Simulation summary

crystal	space group	theory	lowest Γ-point phonon frequency excluding acoustic modes (imaginary reported as negative) [cm⁻¹]
ZrGeSi₂O₈	Pm	SevenNet-0 (machine-learned potential)	123.8
Hg₃Se₂Te	P3m1	Stillinger-Weber (force field)	34.70